According to transition-state theory on rev-vdW-DF2//r2SCAN+rVV10, the reaction O-H* + Hf(NO3)4 → O-Hf(NO3)3* + HNO3 at a full inhibitor layer of (dimethylamino)trimethylsilane (bound by SiMe3(NMe2) + H* → SiC3H9* + C2H7N; 2.5 per nm²) on amorphous HfO2 with 6.7 OH per nm² (1.19 nm² cell, gas at 10 Pa) (remark: not checked against measurements; from a constrained structure, not a true saddle; one patch of a glass that a learned potential made; with estimated vibrations) has an Arrhenius activation energy of the reaction from the adsorbed state at 250 °C of 1.26 eV, a log10 of the forward rate constant from the adsorbed state (s⁻¹) at 250 °C of -2.0 and a log10 of the reactive sticking coefficient at 250 °C of -15.4.